Simulation summary

1. PtF2(ads) → PtF(ads) + F(ads) on the Pt(111) surface: rev-vdW-DF2 (remark: this method missed its lab check) activation barrier from the adsorbed reactant 0.28 eV
2. cyclo[CH(SiI3)CHCHCHCH]* → cyclo[CH(SiI2)CHCHCHCH]* + I* on the Si-terminated (110) surface of Mo5Si3: RPBE//rev-vdW-DF2 (remark: an earlier saddle may be higher) activation barrier from the adsorbed reactant 0.54 eV, energy of the transition state relative to the gas-phase reactant 0.31 eV
3. CH3CH2CH3(ads) → CH3CH2CH2(ads) + H(ads) on the Rh(100) surface: RPBE//rev-vdW-DF2 (remark: the reactant is unbound in this method, so this means little) activation barrier from the adsorbed reactant 0.71 eV
4. the reaction Al(CH3)2Cl* → Al(CH3)Cl* + CH3* on Al/Ni-terminated NiAl(110) precovered with 1.2 iPr-amd per nm², 1.64 nm² cell, iPr-amd: N,N'-diisopropylacetamidinate: rev-vdW-DF2 (remark: this method missed its lab check on clean surfaces' barriers; the barrier may be too high, as the path starts above the reactants' lowest state; the saddle has no imaginary mode on a rigid slab) activation barrier from the adsorbed reactant 0.43 eV, energy of the transition state relative to the gas-phase reactant -0.49 eV